Calculated properties

At the r²SCAN level, WTcSi [Pnma] shows a formation energy per atom of -0.14 eV per atom.